First-principles data

amorphous In-Ga mixed oxide with a molar In-to-Ga ratio of 1:2, O atom (of a hydroxyl; neighbours Ga at 1.86 Å (which has 4 O), Ga at 1.88 Å (5 O); H at 0.994 Å; 0.99 Å from the defect) at interstitial H (charge +1; as a hydroxyl; nearest metals Ga at 2.5 Å, Ga at 2.6 Å, Ga at 2.8 Å, Ga at 2.9 Å and In at 3.1 Å) by LAK with a full core hole on r²SCAN geometries (remark: such values missed their lab check; a learned potential made the glass; includes a lasting rearrangement of the glass) -> shift of the onset of the O K-edge absorption (relative to the same atom without the defect) 1.78 eV, shift of the centroid of the O K-edge absorption (relative to the same atom without the defect) 1.42 eV
reaction N2H4* → 2 NH2* on Ru(0001) precovered with 1.3 cod per nm², 1.59 nm² cell, cod: 1,5-cyclooctadiene by rev-vdW-DF2 (remark: this method missed its lab check on clean surfaces' barriers; the clean surface's cell may differ in width) -> energy of the transition state less that on the clean surface, both relative to the gas 0.36 eV
Ru$_2$Al$_3$ (I4/mmm, No. 139), Cr solute, chemical-potential range limited by precipitation of the pure elements or by vacancies forming spontaneously, without other compounds as competing phases by RPBE on r²SCAN geometries (remark: the same calculation in r2SCAN missed its lab check; this route is in doubt) -> equilibrium activation energy of diffusion by Ru vacancies, from its most stable site (Ru-rich) 6.15 eV, equilibrium activation energy of diffusion by Al vacancies, from its most stable site (Ru-rich) 2.34 eV, equilibrium activation energy of diffusion by Ru vacancies, from its most stable site (Al-rich) 3.49 eV, equilibrium activation energy of diffusion by Al vacancies, from its most stable site (Al-rich) 5.29 eV
α-In$_2$Se$_3$-type monolayer In$_2$S$_2$Se (S-In-Se-In-S, bottom to top), homogeneous switching at fixed lattice constants, s = 0 with the fourfold metal on the lower side and the sixfold on the upper, s the path length over all atoms by r²SCAN+rVV10 (remark: not checked against measurements) -> height of the middle anion above the metals' mean at s = 2.21 Å 0.05 Å, height of the middle anion above the metals' mean at s = 2.48 Å 0.00 Å